Calculated properties

Q: What does DFT-PBE give for BaRh2P2 (space group I4/mmm)?
A: The energy of formation is -0.99 eV per atom.

Task: estimate the r2SCAN+rVV10 result for Cs2TlBiCl6 (space group Fm-3m).
Answer: shear modulus 6 GPa and Young's modulus 17 GPa

Q: What does r2SCAN+rVV10 give for Mn5Fe2S8 (space group P-4, no. 81)?
A: The calculated band gap is 0.64 eV.

Task: estimate the DFT (r2SCAN) result for LiBrO3 (space group R3m, no. 160).
Answer: density 2.73 g/cm³ and cohesive energy 2.83 eV/atom
Experiment gives LiBrO3 (phase not stated) a density of 3.62 g/cm³ (298 K, pycnometry).

Task: estimate the DFT (r2SCAN) result for SbNH3Cl7 (space group P1, no. 1).
Answer: energy of formation -0.64 eV per atom

Q: What does DFT (r2SCAN) give for IrVF6 (space group Fm-3m, no. 225)?
A: The volume is 15.2 Å³ per atom.

Task: estimate the r2SCAN+rVV10 result for Li2C6(CO3) (space group P321).
Answer: density 2.21 g/cm³, cohesive energy 6.33 eV/atom and states at Fermi level 0.051 per eV per atom

Q: What does vdW-DF-cx give for Sr2PaN2 (space group P-3m1, no. 164)?
A: The energy above competing phases is 99 meV/atom and the states at Fermi level is 0.81 per eV per atom.

Q: What does DFT-PBE give for La2OS (space group R-3m, no. 166)?
A: The shear modulus is 50.9 GPa and the Young's modulus is 130 GPa.

Q: What does hybrid DFT (HSE06) give for Cs2AgAuO2 (space group Imm2)?
A: The calculated band gap is 2.62 eV.

Task: estimate the DFT (r2SCAN) result for RbPt2Al2 (space group I4/mmm, no. 139).
Answer: density 7.42 g/cm³, cohesive energy 4.46 eV/atom and states at Fermi level 0.425 per eV per atom

Task: estimate the r2SCAN+rVV10 result for Ba2Fe2O5 (space group C2, no. 5).
Answer: net moment 0.00 μB per atom

Task: estimate the r2SCAN+rVV10 result for ScCr2VS6 (space group R-3).
Answer: calculated band gap 0.67 eV

Q: What does r2SCAN+U give for Ni2FeOF5 (space group Pca21, no. 29)?
A: The energy of formation is -2.24 eV per atom.

Task: estimate the r2SCAN+D4 result for IrTeBr (space group C2/m, no. 12).
Answer: density 8.63 g/cm³ and energy above competing phases 39 meV/atom

Q: What does DFT-PBE give for LiCr2VO6 (space group R3, no. 146)?
A: The density is 4.43 g/cm³, the energy above competing phases is 66 meV/atom and the cohesive energy is 5.51 eV/atom.

Task: estimate the HSEsol result for In4SnTeBr4 (space group Immm, no. 71).
Answer: calculated least direct gap 0.97 eV, density 5.49 g/cm³ and energy above competing phases 36 meV/atom

Task: estimate the r2SCAN+D4 result for Si3H3OBr7·2H2O (space group P1, no. 1).
Answer: density 2.63 g/cm³ and energy above competing phases 162 meV/atom

Q: What does r2SCAN+rVV10 give for RbLiLu2S4 (space group R-3m) (gap: HSE06, wavelength: 589, thickness: 500)?
A: The calculated Kane energy of the transition across the least direct gap is 0.00 eV.

Task: estimate the r2SCAN+rVV10 result for Ag2CdSnTe4 (space group I-42m, no. 121).
Answer: volume 33.3 Å³ per atom

Q: What does DFT (r2SCAN) give for Ni6Ge2C (space group P-62m, no. 189)?
A: The net moment is 0.00 μB per atom.

Q: What does PBE0 give for Ra2LaOsO6 (space group Fm-3m, no. 225)?
A: The largest atomic moment is 1.44 μB, the magnetisation is 0.00 T and the lead of parallel spins over the best other order is -36 meV per magnetic atom.

Q: What does DFT (r2SCAN) give for Na2Ta3W6H11 (space group Imm2, no. 44)?
A: The volume is 10.4 Å³ per atom.

Task: estimate the a test of r2SCAN+U's magnetic order (no splitting calculated) result for FeSbO4 (space group P21212).
Answer: mean altermagnetic splitting in HSE06 0.000 eV

Q: What does hybrid DFT (HSE06) give for Li4AgCl5 (space group C2/m, no. 12)?
A: The calculated band gap is 5.16 eV.

Q: What does r2SCAN+U+rVV10 give for TlVHBr2 (space group C2, no. 5)?
A: The volume is 24.6 Å³ per atom.

Q: What does r2SCAN+U give for BaNiO2 (space group Cmcm, no. 63)?
A: The energy of formation is -1.97 eV per atom.

Q: What does DFT-PBEsol give for Cs2Ba2Sr2W2O11 (space group P1, no. 1)?
A: The energy of formation is -2.56 eV per atom.

Task: estimate the r2SCAN+U result for Tl2Cr3F9 (space group P1).
Answer: volume 15.0 Å³ per atom

Task: estimate the DFT (r2SCAN) result for Fe3Co4Si (space group I4/mmm).
Answer: net moment 1.97 μB per atom

Q: What does hybrid DFT (HSE06) give for LiNH2 (space group Fddd)?
A: The energy of formation is -0.53 eV per atom.
In the lab, LiNH2 (I-4) shows a formation enthalpy of -179.5 kJ/mol (single crystal, 298 K).

Task: estimate the r2SCAN+rVV10 with independent particles and HSE06's gap, at 589 nm result for NbCl5 (space group P-1, no. 2) (gap: HSE06, wavelength: 589, thickness: 500).
Answer: refractive index at 589 nm, if that lies below the direct gap 2.25 and birefringence at 589 nm, if that lies below the direct gap 0.259